Simulation summary

r2SCAN+rVV10 predicts that cubic BiAgBa2 [Fm-3m] has a mass per unit volume of 6.76 g/cm3, a decomposition energy (negative if stable) of 48 meV atom⁻¹ and a crystal binding energy relative to isolated atoms of 3.33 eV atom⁻¹.
DFT (r2SCAN) gives MgTi2N3 [Immm] a mass per unit volume of 4.69 g/cm3, a decomposition energy (negative if stable) of 5 meV atom⁻¹, a crystal binding energy relative to isolated atoms of 5.94 eV atom⁻¹ and a N(E_F) of 0.27 per eV per atom.